{"compound": "Si(100)(2×1) with two Cl atoms per dimer (one on each Si)", "system": "etch step Cl2(g) → Cl (on a further Si) + Cl (on a further Si), with the surface's Si-Si parted (the first reaction of Cl2 near the C-Si back bond of (*Si)2CCl2; once the site has reacted with 1 Cl2; C in place of the reacting Si atom), in-plane cell area of 1.18 nm²", "method": "r2SCAN+rVV10", "remark": "includes the strain of a crowded layer", "TS bond distance of the Cl–Cl bond cleaved in the reaction [Å]": 2.09}
{"compound": "Ge(100)-(2×1) passivated with one Cl per dimer atom (two per dimer)", "system": "etch step Cl2(g) → Cl (on its neighbour Ge) + Cl (on the site's own Ge), with the surface's Ge-Ge (the named bond) parted (the first reaction of Cl2 near the Ge-Ge back bond of (*Ge)2GeCl2; once the site has reacted with 1 Cl2), cell area 1.28 nm²", "method": "r2SCAN+rVV10", "remark": "includes the strain of a crowded layer", "Cl-Cl distance at the transition state, a bond that the reaction breaks [Å]": 2.10, "lower bound for the TS imaginary mode (magnitude) [cm⁻¹]": 37}